First-principles data

Compound, System, Functional, Remark, Result
"missing O atom with H added, near the boundary of amorphous Al2O3 on amorphous In3GaZn2O8", 2.6 angstroms inside the In3GaZn2O8 (amorphous) from interface 1, TASK, one site in one model; one charge is only metastable; the glass itself may hold the carrier; the passivant doesn't stay bonded at the defect; includes a wider rearrangement of the stack; its depth differs with its charge; the same calculation in HSE06 missed its lab check, Fermi level above the amorphous In3GaZn2O8 VBM at which charge states +3 and +2 have equal formation energy 2.22 eV
"near-interface O vacancy with 2 N substituted for 2 O beside it, for amorphous HfO2 on amorphous In3GaZn2O8", 0.5 angstroms inside the In3GaZn2O8 (amorphous) from interface 1, HISS, one site in one model; the glass itself may hold the carrier; the defect moves or rebonds away from this site; includes a wider rearrangement of the stack; the same calculation in HSE06 missed its lab check, Fermi level above the amorphous In3GaZn2O8 VBM at which charge states +3 and 0 have equal formation energy 2.57 eV